Computed values

Compound, Symmetry, System, Functional, Remark, Result
In4N3As, Pmm2, at 5 GPa, LDA, -, density of states N(E) averaged over approximately EF ± 0.2 eV 0.096 states/eV per atom
Sn5STe4, I4/mmm, -, AM05, -, VRH shear modulus G 28.64 GPa; Hill-averaged Young's modulus 72.02 GPa; c11 82.92 GPa; c12 55.31 GPa; c13 7.70 GPa; c33 138.0 GPa
hafnium titanium nitride Hf3Ti4N7, #166, "(0001) biaxial strain, ε = +0.8%", PBE, -, mean atomic volume 10.6 A^3/atom
Sc3B5N8, #156, -, vdW-DF, -, density of states N(E) averaged over approximately EF ± 0.4 eV 0.281 states/eV per atom
lead tin titanium oxide Pb2SnTiO6, #123, -, WC, -, theoretical direct band gap 1.799 eV
AlB7N8, #35, "uniaxial strain ∥ [100]: -1.5%, transverse dimensions constant", PBE+D3(BJ), doubtful, me* 0.75 m0
Pb2CGe, #160, -, PET-OMAD-S (machine-learned potential), -, lowest Γ-point phonon frequency excluding acoustic modes (imaginary reported as negative) 37.80 cm^-1
IrAl2 intermetallic, #139, -, LDA, -, mean atomic volume 13.9 A^3/atom